Computed values

Compound, Space group, Case, Theory, Remark, Result
V2MoRu, P4/mmm, "neutral vanadium on the Ru site, pure-element reservoirs, 32-atom supercell", HSE, doubtful: it includes the strain energy of another functional's geometry, defect formation energy 0.65 eV
ScOBr, Pmmn, "free-standing 2D crystal, 2-layer slab", HSE06+D3(BJ), -, computed smallest direct gap 4.932 eV; mh* (harmonic average over directions) 1.050 m_0
γ-Ba4Ta2O9, P63/m, "Zr_Ta, 1/4 substitution", DD-RSH-CAM, doubtful, computed widest band gap in the vicinity of the Fermi level 3.859 eV
Pt3Ag7, -, "(110) film, about 9 Å thick ({111} on the underlying cubic axes)", GGA-PBEsol, -, work function 4.98 eV
Ba3LaS4, P2/c, "neutral V_Ba (site 3 of 3), pure-element reservoirs, 32-atom supercell", r²SCAN, -, defect formation energy 2.68 eV
InAl3SbAs3, P1, -, PET-OMat-S (machine-learned potential), -, atomic volume 26.5 Å3/atom
Y6PdCu5, Cmmm, -, HSE03, -, N(E) within ~0.4 eV of EF 0.574 states/eV per atom
Ga6Te3SeS2, Cm, "free-standing 2D crystal, 2-layer slab", HLE16, doubtful, EA 4.45 eV